First-principles data

[r2SCAN] ScWMo2 [Imm2]: average Bader volume of Sc = 10.1 Å³, average Bader volume of W = 20.0 Å³, average Bader volume of Mo = 18.3 Å³
[r2SCAN] V₄TaHf [#216]: average Bader volume of Hf = 15.1 Å³, average Bader volume of Ta = 20.2 Å³, average Bader volume of V = 14.5 Å³
[r2SCAN] SrTi(AsO4)2 [P-3]: average Bader volume of Sr = 17.7 Å³, average Bader volume of Ti = 6.7 Å³, average Bader volume of As = 7.7 Å³, average Bader volume of O = 15.3 Å³
[r2SCAN] AuBi₃O₆ [#36]: average Bader volume of Bi = 19.9 Å³, average Bader volume of Au = 20.5 Å³, average Bader volume of O = 13.7 Å³
[r2SCAN+rVV10] MnS₂ [#12]: average Bader volume of Mn = 8.8 Å³, average Bader volume of S = 23.3 Å³
[r2SCAN] PdNi₆Ti [#123]: average Bader volume of Ti = 8.9 Å³, average Bader volume of Ni = 11.5 Å³, average Bader volume of Pd = 14.5 Å³
[r2SCAN] AgCuAl2O4 [P-6m2]: average Bader volume of Ag = 16.4 Å³, average Bader volume of Cu = 13.3 Å³, average Bader volume of Al = 3.2 Å³, average Bader volume of O = 11.9 Å³
[r2SCAN+rVV10] UK₂Sb₂Se₆ [#12]: average Bader volume of K = 22.4 Å³, average Bader volume of U = 21.1 Å³, average Bader volume of Sb = 22.3 Å³, average Bader volume of Se = 37.7 Å³
[r2SCAN] In₄Au₄Ba₃ [#71]: average Bader volume of Ba = 26.8 Å³, average Bader volume of Au = 30.9 Å³, average Bader volume of In = 24.3 Å³
[r2SCAN] GaAg₃Sr₂ [#69]: average Bader volume of Sr = 20.6 Å³, average Bader volume of Ag = 30.1 Å³, average Bader volume of Ga = 27.4 Å³
[r2SCAN] TaCrGe [Pnma]: average Bader volume of Ta = 15.8 Å³, average Bader volume of Cr = 11.8 Å³, average Bader volume of Ge = 18.1 Å³
[r2SCAN+rVV10] C₁₄H₁₄O₂S [#7]: average Bader volume of C = 10.6 Å³, average Bader volume of H = 6.3 Å³, average Bader volume of O = 18.9 Å³, average Bader volume of S = 6.8 Å³
[r2SCAN] Ga₃Rh₄Cr [#166]: average Bader volume of Cr = 9.9 Å³, average Bader volume of Rh = 16.5 Å³, average Bader volume of Ga = 11.0 Å³
[r2SCAN+rVV10] SrFrAt₃ [#63]: average Bader volume of Fr = 45.8 Å³, average Bader volume of Sr = 21.2 Å³, average Bader volume of At = 62.2 Å³
[r2SCAN] Rb4TlF5 [I4]: average Bader volume of Rb = 26.0 Å³, average Bader volume of Tl = 30.4 Å³, average Bader volume of F = 17.5 Å³
[r2SCAN] Rh₃MgLa₂Ge₄ [#115]: average Bader volume of La = 21.6 Å³, average Bader volume of Mg = 6.2 Å³, average Bader volume of Rh = 21.6 Å³, average Bader volume of Ge = 20.1 Å³
[r2SCAN] Sc5Ge2As [I4/mcm]: average Bader volume of Sc = 13.5 Å³, average Bader volume of Ge = 28.3 Å³, average Bader volume of As = 33.4 Å³
[r2SCAN+rVV10] CsKBe2Cl6 [C2/c]: average Bader volume of Cs = 38.1 Å³, average Bader volume of K = 21.1 Å³, average Bader volume of Be = 2.1 Å³, average Bader volume of Cl = 36.4 Å³
[r2SCAN] Cs4Pb3F10 [I4/mmm]: average Bader volume of Cs = 37.8 Å³, average Bader volume of Pb = 20.8 Å³, average Bader volume of F = 18.0 Å³
[r2SCAN] MgSr₈ [#139]: average Bader volume of Sr = 47.9 Å³, average Bader volume of Mg = 79.0 Å³
[r2SCAN] Ga₄Co₅Y₂ [#69]: average Bader volume of Y = 15.7 Å³, average Bader volume of Co = 15.9 Å³, average Bader volume of Ga = 16.0 Å³
[r2SCAN+rVV10] SrPdPtBi2 [P21/m]: average Bader volume of Sr = 20.4 Å³, average Bader volume of Pd = 22.9 Å³, average Bader volume of Pt = 28.2 Å³, average Bader volume of Bi = 27.2 Å³
[r2SCAN] InMg₃La₄ [#166]: average Bader volume of La = 30.8 Å³, average Bader volume of Mg = 28.4 Å³, average Bader volume of In = 41.5 Å³
[r2SCAN] In₅RhBa [#123]: average Bader volume of Ba = 25.2 Å³, average Bader volume of Rh = 22.9 Å³, average Bader volume of In = 26.7 Å³